DFT results

wurtzite InN (space group P63mc), interstitial Ag by r2SCAN => Bader charge on Ag for defect charge state q = +1 0.31 e